Ba₂TlLiTe₃ (100) in Cmce by r²SCAN+rVV10 -> γ_surf 0.35 J m⁻²
ordered In₀.₅Ga₀.₅N (201) in P4̄m2 by r2SCAN meta-GGA (remark: may be polar) -> γ_surf 1.78 J m⁻²
Hg2Zn2Se3S in Pc, (012) surface by r²SCAN+rVV10 -> γ_surf 0.40 J m⁻²
Zr2MnGe2 in P4/mbm, (210) surface by r2SCAN meta-GGA -> γ_surf 1.71 J m⁻²